Computed values

Crystal & Symmetry & Functional & Volume [Å³ per atom] \\
\hline
tetragonal Zr$_2$GeSiO$_8$ & I$\bar{4}$ & r2SCAN & 10.2 \\